First-principles data

At the r²SCAN+rVV10 level, Ba₂CdTe₃ (Pnma) shows an E_hull of 0.0 meV per atom, a cohesive energy per atom of 3.80 eV atom⁻¹, a ρ of 5.70 g cm⁻³ and an energy of formation including the spin-orbit interaction of -1.582 eV atom⁻¹.

At the r2SCAN meta-GGA level, Mg₂MoCo₅B₂ (P4/mbm) shows a zz component of the Mg electric-field-gradient tensor in its principal axis system of -0.21 ×10²¹ V/m², an EFG asymmetry (Mg) of 0.85, an absolute value of eQV_zz/h at the magnesium nucleus of 1.01 MHz, a highest-frequency Mg NQR line of 0.274 MHz, a zz component of the Mo electric-field-gradient tensor in its principal axis system of -6.02 ×10²¹ V/m² and an EFG asymmetry (Mo) of 0.00.

At the r²SCAN+U level, Ba₂CoTiO₆ (C2/m) shows a maximum sphere-projected spin moment of 3.00 Bohr magnetons.

According to r2SCAN meta-GGA, LiP₄N₇ (Pmn2₁) has an E_hull of 17 meV per atom, a cohesive energy per atom of 4.65 eV atom⁻¹ and a ρ of 2.77 g cm⁻³.

At the r2SCAN meta-GGA level, Mg₃Ir₄Ge₄ (Immm) shows an average Bader volume per Mg atom of 5.5 Å3, an average Bader volume per Ir atom of 24.5 Å3 and an average Bader volume per Ge atom of 15.3 Å3.

At the r2SCAN meta-GGA level, CaScGe₂ (Amm2) shows an absolute value of eQV_zz/h at the scandium nucleus of 4.51 MHz and a highest-frequency Sc NQR line of 0.959 MHz.

According to r²SCAN+U, NiSnTaO6 (P42nm) has a Ta 5d PDOS per atom integrated over occupied states of 2.3, a centre of gravity of the occupied Ta 5d states with respect to the top of the valence band of -4.19 eV, an O 2p PDOS per atom integrated over occupied states of 5.0 and a centre of gravity of the occupied O 2p states with respect to the top of the valence band of -2.99 eV.

According to r2SCAN meta-GGA, Ti₄CuAlN₂ (P6̄m2) has a formation energy of -1.14 eV atom⁻¹.

At the r2SCAN meta-GGA level, Ba₂PdPt₃ (R3̄m) shows a lightness (L*) of 81, an a* value of -9, a CIELAB yellow-blue coordinate b* of 14 and a chroma in the CIE L*a*b* colour space of 16.

At the r2SCAN meta-GGA level, CaEuZn₂Ge₂ (P3̄m1) shows a magnetization M of 1.17 Bohr magnetons per atom.

According to r2SCAN meta-GGA, CdRuO₄ (P2/c) has an E_hull of 77 meV per atom, a cohesive energy per atom of 4.16 eV atom⁻¹ and a ρ of 6.24 g cm⁻³.

According to r2SCAN meta-GGA, Zr12AlSn3 (P4/mmm) has an unscreened Drude plasma energy of 3.14 eV, a lowest bare plasma energy over all polarisations of 2.78 eV, an energy of the lowest plasmon mode of 16.02 eV, a −ε_1/ε_2 at 633 nm of 0.12, a solar absorptance α_s (opaque) of 39 % and a luminous transmittance of a 10 nm thick film of 24 %.

According to r2SCAN meta-GGA, Nb₆WIn (Pm3̄) has a formation energy of -0.05 eV atom⁻¹.

At the r²SCAN+rVV10 level, PdN₂O₂ (R3̄m) shows a formation energy of -0.27 eV atom⁻¹.

At the r2SCAN meta-GGA level, CaAu4Zn2Sn (R-3m) shows a mean Bader effective charge Q_B of Ca of 1.47 e, a mean Bader effective charge Q_B of Au of -0.78 e, a mean Bader effective charge Q_B of Zn of 0.48 e and a mean Bader effective charge Q_B of Sn of 0.69 e.

According to r2SCAN meta-GGA, Ca₃Fe₂N₄ (Imm2) has an asymptotic Curie temperature of -915 K.